DFT results

compound; space group; system; method; remark; result
tetragonal Ta3V2C5; I4/mmm, no. 139; (110) surface plane, 8.7 Å film; HSE06; -; density of electronic states g(E) within roughly 0.2 eV on either side of the Fermi level 0.410 states/eV per atom
Ti3Mo2; -; (0001) slab, about 9 Å thick ({111} on the underlying cubic axes); PBEsol+SOC; -; density of electronic states g(E) within roughly 0.2 eV on either side of the Fermi level 1.296 states/eV per atom
monoclinic Mg3Rh2Zn4; C2/m, no. 12; (100) surface plane, 16.6 Å film; r²SCAN+SOC; -; density of electronic states g(E) within roughly 0.2 eV on either side of the Fermi level 0.323 states/eV per atom
NiAuAgIn2; P3m1; (11-20) surface, 8.8 Å film; MS1; doubtful; density of electronic states g(E) within roughly 0.2 eV on either side of the Fermi level 0.488 states/eV per atom
hexagonal VNi3; P6_3/mmc, no. 194; (10-10) surface plane, 8.5 Å film; r²SCAN; -; density of electronic states g(E) within roughly 0.2 eV on either side of the Fermi level 0.683 states/eV per atom
monoclinic Fe4Pt3Pd2; C2/m, no. 12; -; PBEsol; -; "density of electronic states g(E) within roughly 0.2 eV on either side of the Fermi level 0.789 states/eV per atom; spin polarization ratio near the Fermi energy -50.48 %; max. atomic spin moment m_s 2.993 μ_B"
orthorhombic Ti2MoGe6; C222, no. 21; (001) surface plane, 13.4 Å film; PBEsol; -; density of electronic states g(E) within roughly 0.2 eV on either side of the Fermi level 0.678 states/eV per atom
tetragonal Rh4Co; I4/m, no. 87; (110) surface plane, 12.5 Å film; PBEsol; -; "density of electronic states g(E) within roughly 0.2 eV on either side of the Fermi level 1.571 states/eV per atom; spin polarization ratio near the Fermi energy -10.30 %; max. atomic spin moment m_s 1.725 μ_B"
rhombohedral Y4PdAg2Ga; R-3m, no. 166; (10-10) surface plane, 5.8 Å film; r²SCAN; -; density of electronic states g(E) within roughly 0.2 eV on either side of the Fermi level 0.829 states/eV per atom
trigonal Cu4Al; P-3m1, no. 164; -; LDA; -; density of electronic states g(E) within roughly 0.2 eV on either side of the Fermi level 0.315 states/eV per atom
tetragonal ZrTiSn; I4/mmm, no. 139; -; HSE06; -; "density of electronic states g(E) within roughly 0.2 eV on either side of the Fermi level 0.409 states/eV per atom; spin polarization ratio near the Fermi energy -16.43 %; max. atomic spin moment m_s 1.034 μ_B"
tetragonal RuCo4Al5; P4/mmm, no. 123; -; PBEsol; -; "density of electronic states g(E) within roughly 0.2 eV on either side of the Fermi level 0.387 states/eV per atom; modulus of rigidity (Hill average) 124.8 GPa; aggregate Young's modulus Y (VRH) 309.3 GPa; single-crystal elastic constant C11 324.5 GPa; single-crystal elastic constant C12 131.0 GPa; single-crystal elastic constant C13 130.6 GPa"